Simulation summary

Calculations on tetragonal intermetallic MgPt (P4/mmm) with DFT (PBEsol) (remark: without LO-TO splitting) yield a highest-frequency Γ mode without LO–TO splitting of 276 cm⁻¹.
Calculations on tetragonal In3NaP2Te2 (P-4m2) (-3% biaxial strain parallel to (001)) with HISS (remark: without LO-TO splitting) yield a highest-frequency Γ mode without LO–TO splitting of 346 cm⁻¹.